DFT results

Mg14NiSn (Amm2, #38), neutral Sn interstitial, supercell size: 32 atoms, reference: pure elements by SCAN+rVV10 (remark: doubtful: it includes the strain energy of another functional's geometry) -> formation enthalpy -0.54 eV
ordered Zr0.75Ti0.25N (P-1, #2), neutral Zr vacancy (site 2 of 2), supercell size: 32 atoms, reference: pure elements by DFT-PBEsol (remark: doubtful: it relaxed to a cell whose proportions differ from the given one's by over 8%) -> formation enthalpy 3.14 eV
CaRh2GeP (I4mm, #107), neutral Ca vacancy, supercell size: 25 atoms, reference: pure elements by DFT-r2SCAN -> formation enthalpy 2.84 eV
Sc3Ni2In4 (P-6, #174), neutral Ni vacancy (9-fold site), supercell size: 27 atoms, reference: pure elements by DFT-HSE06 (remark: doubtful: it includes the strain energy of another functional's geometry) -> formation enthalpy 1.66 eV
LaMn4Se8 (R-3m), neutral Se vacancy (site 1 of 2), 26-atom cell, from the pure elements by DFT-PBEsol -> formation enthalpy 1.67 eV
RhCu4 (I4/m, #87), neutral O in an interstitial position, in the rhodium-rich limit, using a cell of 30 atoms by DFT-PBEsol -> formation enthalpy 0.57 eV
BaMoSbO6 (P312), neutral Ba interstitial, 27-atom cell, from the pure elements by DFT-PBEsol (remark: doubtful: the cell, or its vacuum, may be too small for this result) -> formation enthalpy 0.89 eV
Li2MgSi (F-43m, #216), neutral Mg vacancy, supercell size: 64 atoms, reference: pure elements by DFT-HSE06 (remark: doubtful: it includes the strain energy of another functional's geometry) -> formation enthalpy -0.50 eV
Rb2Po3 (Cc), neutral Rb vacancy (site 2 of 2), 30-atom cell, Rb-rich by PET-MAD-S 1.6+D3(BJ) (machine-learned potential) -> formation enthalpy 2.62 eV
TiFe2Ga (Fm-3m, #225), neutral Fe vacancy, supercell size: 32 atoms, reference: pure elements by BEEF-vdW (remark: doubtful: it includes the strain energy of another functional's geometry) -> formation enthalpy 1.38 eV
BaYCo2O5 (P4/mmm), neutral Ba vacancy, 36-atom cell, from the pure elements by DFT-r2SCAN (remark: doubtful: two programs disagree under PBEsol) -> formation enthalpy 5.37 eV
BaCo2Ga9 (P6/mmm, #191), neutral Ga vacancy (2-fold site), supercell size: 24 atoms, reference: pure elements by DFT-r2SCAN -> formation enthalpy 1.85 eV
ZrSn2Se6, neutral Zr-on-Sn antisite defect in a sheet, supercell size: 36 atoms, reference: pure elements by DFT-PBEsol -> formation enthalpy -3.23 eV
Co3Ni4Cu (P2/m, #10), neutral Ni-on-Co antisite defect (site 1 of 2), supercell size: 32 atoms, reference: pure elements by DFT-HSE06 (remark: doubtful: it includes the strain energy of another functional's geometry) -> formation enthalpy -0.38 eV
Sc2MnAgC (P4/mmm, #123), neutral Ag vacancy, supercell size: 30 atoms, reference: pure elements by DFT-PBEsol (remark: not the ground state; doubtful: the cells may be in different spin or electronic states, so their differences needn't come from the stated change) -> formation enthalpy 1.42 eV
MgCu2 (P63/mmc, #194), neutral Mg vacancy, in the copper-rich limit, using a cell of 36 atoms by DFT (LDA) (remark: doubtful: it includes the strain energy of another functional's geometry) -> formation enthalpy 2.15 eV
Ti2NbGe2 (P4/mbm, #127), neutral Ti vacancy, supercell size: 40 atoms, reference: pure elements by r²SCAN+SOC -> formation enthalpy 3.22 eV
LaPdCuZn (R3m, #160), neutral Cu-on-Pd antisite defect, supercell size: 32 atoms, reference: pure elements by DFT-r2SCAN -> formation enthalpy 1.14 eV
La2Pd4AuSb3 (P-4m2, #115), neutral Sb vacancy (4-fold site), supercell size: 30 atoms, reference: pure elements by DFT-HSE06 (remark: doubtful: it includes the strain energy of another functional's geometry) -> formation enthalpy 2.57 eV
InGeGaTe3 (P3m1, #156), neutral Te vacancy (next to 3 Ga and 3 In), supercell size: 24 atoms, reference: pure elements by MS0 (remark: doubtful: it includes the strain energy of another functional's geometry) -> formation enthalpy 1.33 eV
MgLa2FeO6 (R-3, #148), neutral O vacancy, supercell size: 40 atoms, reference: pure elements by DFT-HSE06 (remark: doubtful: it includes the strain energy of another functional's geometry) -> formation enthalpy 0.43 eV
MnPd9Ga2 (P4/mmm, #123), neutral Mn-on-Pd antisite defect (site 2 of 4), supercell size: 48 atoms, reference: pure elements by DFT-r2SCAN (remark: not the ground state) -> formation enthalpy -0.88 eV
Mn2FeGa (P4/mmm, #123), neutral H in an interstitial position, supercell size: 32 atoms, reference: pure elements by DFT-PBEsol -> formation enthalpy -0.45 eV
ordered Hf0.75Zr0.25C (P4/mmm, #123), neutral H in an interstitial position, supercell size: 32 atoms, reference: pure elements by r²SCAN+SOC (remark: doubtful: it includes the strain energy of another functional's geometry) -> formation enthalpy 0.81 eV